DFT results

Q: What does r²SCAN + SOC give for Sc2MoO6 [P42/mnm]?
A: The bandgap (r2SCAN, SOC included) is 2.11 eV.

Task: estimate the r²SCAN + SOC result for SrYCoO4 [C2, no. 5].
Answer: bandgap (r2SCAN, SOC included) 0.63 eV

Task: estimate the r²SCAN + SOC result for AgTeF5 [C2/c, no. 15].
Answer: bandgap (r2SCAN, SOC included) 1.46 eV

Task: estimate the r²SCAN + SOC result for K3CdIn3Br8 [R-3m, no. 166].
Answer: bandgap (r2SCAN, SOC included) 2.98 eV